In₂AlGaS₆ [R3] by GW (G0W0@PBE) → calculated VBM–CBM gap 1.39 eV
Cs₄NaLiSb₂Cl₁₂ [I4/mmm] by r2SCAN → calculated VBM–CBM gap 1.22 eV
ordered In₀.₅Ga₀.₅Se [P-3m1], isolated sheet, 4-layer slab by PBE0@PBE → calculated VBM–CBM gap 1.89 eV
Ga₃Al₂As₄Sb [Imm2] by PBEsol → calculated VBM–CBM gap 0.40 eV